{"compound": "monoclinic HfO2", "space_group": "P21/c", "system": "C on O's site, on the O site with 3 Hf neighbours at a mean 2.08 Å, net spin 0 μB at charge +4 and 1 μB at charge +3, in a metastable form at charge +3", "method": "r²SCAN", "remark": "it has rearranged away from the named sites; such values missed their lab check", "structural relaxation energy of the q = +4 state from the atomic positions of the q = +3 state [eV]": 1.38, "Huang–Rhys S of the final charge state +4 after a vertical transition at the geometry of charge state +3": 33, "effective vibrational quantum ħΩ at charge +4 along the generalized coordinate Q between charge states +4 and +3 [meV]": 37, "structural relaxation energy of the q = +3 state from the atomic positions of the q = +4 state [eV]": 1.11, "Huang–Rhys S of the final charge state +3 after a vertical transition at the geometry of charge state +4": 27, "effective vibrational quantum ħΩ at charge +3 along the generalized coordinate Q between charge states +4 and +3 [meV]": 36}